{"formula": "Cu₂PbO₂", "sg": "C2/c", "case": "applied [100]–[010] shear of +4.5%", "xc": "DFT-LDA", "remark": "doubtful", "harmonic mean of the directional hole effective masses [m_0]": 0.821}
{"formula": "MgHgSe₂", "sg": "R3m", "xc": "DFT (r2SCAN)", "ρ_calc [g/cm³]": 5.703, "mean nearest-neighbour distance [Å]": 2.603, "cell length a [Å]": 4.303, "cell parameter along the c axis [Å]": 20.86, "⟨d⟩ from the Se site to its 4 NNs [Å]": 2.628}
{"formula": "Pd3HgCd3Sn", "sg": "Pm", "xc": "SevenNet-l3i5 (machine-learned potential)", "remark": "without LO-TO splitting", "highest phonon wavenumber at q = 0 (without LO–TO splitting) [cm⁻¹]": 162}
{"formula": "TiTa₂NbN₄", "sg": "P2/m", "case": "lattice parameters set to ZrTa₂NbN₄ values", "xc": "DFT (PBEsol)", "mean nearest-neighbour distance [Å]": 2.197, "⟨d⟩ from the Ti site to its 6 NNs [Å]": 2.187}